DFT results

gallium(III) nitride, Coᵢ, lowest-energy state along the hop path / r2SCAN (remark: the supercell may bias an open shell's anisotropy; not checked against measurements) / P_min (q = +2, E_F at VBM), lowest principal value of the elastic dipole tensor P_ij (P > 0 for expansion): 9.3 eV / intermediate principal value of the elastic dipole tensor (positive = expansive) for charge state +2, Fermi level at the VBM: 17.4 eV / largest principal elastic dipole component, q = +2, Fermi level referenced to and set at the VBM (positive sign for lattice dilation): 17.4 eV